Within DFT (r2SCAN), Ga6YCa (space group Pmm2, #25) is found to have a plasma frequency of 4.92 eV, a r.m.s. Fermi speed of 7.31 ×10⁵ m/s, a λ × ρ0 of 15.9 ×10⁻¹⁶ Ω m², a min. plasma freq. of 3.21 eV, a maximum Drude plasma frequency of 5.83 eV and a ρλ product along the best axis of 11.9 ×10⁻¹⁶ Ω m².
Within r2SCAN+rVV10, ScSe5 (space group Cmcm, #63) is found to have a plasma frequency of 3.86 eV, a r.m.s. Fermi speed of 8.12 ×10⁵ m/s, a λ × ρ0 of 27.7 ×10⁻¹⁶ Ω m², a min. plasma freq. of 0.29 eV, a maximum Drude plasma frequency of 5.46 eV and a ρλ product along the best axis of 13.8 ×10⁻¹⁶ Ω m².
Within DFT (r2SCAN), Fe4WV15 (space group P4/mmm, #123) is found to have a plasma frequency of 4.25 eV, a r.m.s. Fermi speed of 3.13 ×10⁵ m/s, a λ × ρ0 of 10.2 ×10⁻¹⁶ Ω m², a min. plasma freq. of 3.57 eV, a maximum Drude plasma frequency of 4.55 eV and a ρλ product along the best axis of 9.06 ×10⁻¹⁶ Ω m².
Zn4Pt2Ni3 (space group C2/m, #12) was studied in DFT (r2SCAN), where its plasma frequency equals 5.04 eV, its r.m.s. Fermi speed equals 5.17 ×10⁵ m/s, its λ × ρ0 equals 11.4 ×10⁻¹⁶ Ω m², its min. plasma freq. equals 4.62 eV, its maximum Drude plasma frequency equals 5.76 eV and its ρλ product along the best axis equals 9.45 ×10⁻¹⁶ Ω m².
Al3CuCa (space group Pnma, #62) was studied in DFT (r2SCAN), where its plasma frequency equals 4.14 eV, its r.m.s. Fermi speed equals 6.70 ×10⁵ m/s, its λ × ρ0 equals 20.4 ×10⁻¹⁶ Ω m², its min. plasma freq. equals 2.13 eV, its maximum Drude plasma frequency equals 5.80 eV and its ρλ product along the best axis equals 10.8 ×10⁻¹⁶ Ω m².
Within DFT (r2SCAN), Nb4Ba4O11 (space group P4/mmm, #123) is found to have a plasma frequency of 3.69 eV, a r.m.s. Fermi speed of 5.90 ×10⁵ m/s, a λ × ρ0 of 21.9 ×10⁻¹⁶ Ω m², a min. plasma freq. of 1.87 eV, a maximum Drude plasma frequency of 4.32 eV and a ρλ product along the best axis of 16.2 ×10⁻¹⁶ Ω m².
Al3Ag2NiZrSc2 (space group Amm2, #38) was studied in DFT (r2SCAN), where its plasma frequency equals 3.37 eV, its r.m.s. Fermi speed equals 3.62 ×10⁵ m/s, its λ × ρ0 equals 16.4 ×10⁻¹⁶ Ω m², its min. plasma freq. equals 2.73 eV, its maximum Drude plasma frequency equals 4.16 eV and its ρλ product along the best axis equals 10.0 ×10⁻¹⁶ Ω m².
Mg2In12Sn5 (space group C2/m) was studied in DFT (r2SCAN), where its plasma frequency equals 5.28 eV, its r.m.s. Fermi speed equals 8.44 ×10⁵ m/s, its λ × ρ0 equals 15.9 ×10⁻¹⁶ Ω m², its min. plasma freq. equals 4.39 eV, its maximum Drude plasma frequency equals 6.24 eV and its ρλ product along the best axis equals 12.6 ×10⁻¹⁶ Ω m².
Within DFT (r2SCAN), Ni3CoMo (space group Cm, #8) is found to have a plasma frequency of 3.04 eV, a r.m.s. Fermi speed of 2.25 ×10⁵ m/s, a λ × ρ0 of 13.4 ×10⁻¹⁶ Ω m², a min. plasma freq. of 2.74 eV, a maximum Drude plasma frequency of 3.36 eV and a ρλ product along the best axis of 11.1 ×10⁻¹⁶ Ω m².
Within DFT (r2SCAN), Sn6Mg5Ca (space group C2/m, #12) is found to have a plasma frequency of 5.09 eV, a r.m.s. Fermi speed of 9.73 ×10⁵ m/s, a λ × ρ0 of 19.8 ×10⁻¹⁶ Ω m², a min. plasma freq. of 2.09 eV, a maximum Drude plasma frequency of 6.38 eV and a ρλ product along the best axis of 12.7 ×10⁻¹⁶ Ω m².
Within DFT (r2SCAN), Zn2IrMn (space group I4/mmm, #139) is found to have a plasma frequency of 6.15 eV, a r.m.s. Fermi speed of 7.75 ×10⁵ m/s, a λ × ρ0 of 10.6 ×10⁻¹⁶ Ω m², a min. plasma freq. of 5.71 eV, a maximum Drude plasma frequency of 6.93 eV and a ρλ product along the best axis of 8.89 ×10⁻¹⁶ Ω m².
Within DFT (r2SCAN), In3Pd5 (space group Pbam, #55) is found to have a plasma frequency of 4.11 eV, a r.m.s. Fermi speed of 5.10 ×10⁵ m/s, a λ × ρ0 of 16.3 ×10⁻¹⁶ Ω m², a min. plasma freq. of 3.97 eV, a maximum Drude plasma frequency of 4.32 eV and a ρλ product along the best axis of 14.5 ×10⁻¹⁶ Ω m².
Within r2SCAN+rVV10, SnAuTe (space group P2_13, #198) is found to have a plasma frequency of 3.09 eV, a r.m.s. Fermi speed of 4.82 ×10⁵ m/s and a λ × ρ0 of 28.5 ×10⁻¹⁶ Ω m².
SnNiZr4 (space group P4/mcc, #124) was studied in DFT (r2SCAN), where its plasma frequency equals 2.98 eV, its r.m.s. Fermi speed equals 2.88 ×10⁵ m/s, its λ × ρ0 equals 17.3 ×10⁻¹⁶ Ω m², its min. plasma freq. equals 2.43 eV, its maximum Drude plasma frequency equals 3.86 eV and its ρλ product along the best axis equals 10.7 ×10⁻¹⁶ Ω m².
Within DFT (r2SCAN), AuLa5Ge2 (space group I4/mcm, #140) is found to have a plasma frequency of 1.96 eV, a r.m.s. Fermi speed of 2.49 ×10⁵ m/s, a λ × ρ0 of 34.9 ×10⁻¹⁶ Ω m², a min. plasma freq. of 1.81 eV, a maximum Drude plasma frequency of 2.22 eV and a ρλ product along the best axis of 30.1 ×10⁻¹⁶ Ω m².
NiCu5 (space group Cm) was studied in DFT (r2SCAN), where its plasma frequency equals 6.53 eV, its r.m.s. Fermi speed equals 6.38 ×10⁵ m/s, its λ × ρ0 equals 7.77 ×10⁻¹⁶ Ω m², its min. plasma freq. equals 6.38 eV, its maximum Drude plasma frequency equals 6.71 eV and its ρλ product along the best axis equals 6.60 ×10⁻¹⁶ Ω m².